First-principles data

At the GGA-PBEsol level, the (0001) surface of HoH3O3 (space group P63/m) (3.5 Å film) shows a CBM depth below vacuum of 3.27 eV. At the LDA level, SrMgAu$_{2}$Ga$_{2}$ (space group P-3m1, No. 164) (remark: doubtful) shows a density of states within about 0.4 eV of the Fermi energy of 0.391 states/eV per atom. At the r²SCAN level, Sr$_{6}$ZnBi$_{2}$ (space group P31m, No. 157) shows a density of states within about 0.4 eV of the Fermi energy of 0.671 states/eV per atom. According to LDA, substitutional Cl on the Br site (ClBr) in K2PtCl6-type K$_{2}$RuBr$_{6}$ (on 1 of 24 sublattice sites) (remark: doubtful: it includes the strain energy of another functional's geometry) has a substitution energy E$_{sub}$ of -0.06 eV.